crystal  space group  theory  atomic volume [Å³/atom]
HfBe2  P6/mmm  r2SCAN meta-GGA  13